First-principles data

At the r2SCAN on r2SCAN+rVV10 geometries level, the reaction Ga-O + H2 → Ga-H + H-O of one molecule with one Ga-O bond in InGaZnO4 in the amorphous state (breaking one 1.84 Å bond picked to give a low-energy product, where the target Ga has 4 bonds to O and the outgoing O has 2 to Ga and 1 to Zn, the breaking one meeting the others at 89° and 96°) (remark: the same calculation in r2SCAN+rVV10 missed its lab check on reaction energies; a learned potential made the glass; other bonds change too; the search is unsure in glasses with a metal; reducing the cations instead may be far more favourable) shows an E(product) − E(empty glass) − E(free molecule) of -0.04 eV.